| compound | symmetry | case | theory | volume per atom [Å3/atom] |
|---|---|---|---|---|
| CoVO4 | Cmmm | +1% biaxial strain in the (010) plane | DFT (PBEsol) | 9 |
| C9 Si3 Sn4 | P3m1, No. 156 | P = 2 GPa | rVV10 | 13 |
| Co1 La1 Mn1 | Imma, No. 74 | +3% isotropic strain within the (001) plane | PET-OMat-S (machine-learned potential) | 18 |
| Co1 Ge1 Pt1 Si1 | P2₁/m, No. 11 | - | DFT (PBEsol) | 14 |
| Ge7 Si3 | R3m, No. 160 | -1.6% isotropic strain within the (101̄0) plane | PET-OMat-S (machine-learned potential) | 22 |
| C1 N4 Nb5 | P6̄m2, No. 187 | P = 6 GPa | DFT (PBEsol) | 11 |
| Li1 Na1 O6 Ta2 | Cmmm, No. 65 | - | DFT (PBE) | 12 |
| Ni4N | Pm-3m | -0.5% biaxial strain in the (110) plane | DFT (PBE) | 10 |